DFT-r2SCAN gives AlAs in #216 ((111)[-1-12] shear loading, all other σij = 0) (remark: not checked against measurements; approximate; only a few wavevectors were tested) a true stress at the onset of the first instability (elastic) of 12.1 GPa and an engineering shear strain γ at first instability of 28.5 %. DFT-r2SCAN gives Mo5Si3 in #140 (W5Si3-type crystal, [001] tensile test, cell otherwise free to relax) (remark: not checked against measurements; approximate; only a few wavevectors were tested) a σ_true at first loss of stability (by phonon softening) of 22.3 GPa and a tensile engineering strain at first instability of 9.8 %. DFT-r2SCAN gives TaAl3 in #139 (D022 structure, uniaxial tension along [001] at a constant hydrostatic pressure of 4 GPa, all other stress components relaxed, stress and strain measured from the hydrostatic state) (remark: not checked against measurements; approximate; only a few wavevectors were tested) a σ_true at first loss of stability (by phonon softening) of 33.4 GPa and a tensile engineering strain at first instability of 16.4 %. DFT-r2SCAN gives RuSi in Pm-3m (in shear on (110) along [1-11], other stresses relaxed) (remark: not checked against measurements; approximate; only a few wavevectors were tested) a σ_true at first loss of stability (by phonon softening) of 15.6 GPa and an engineering shear strain γ at first instability of 12.2 %.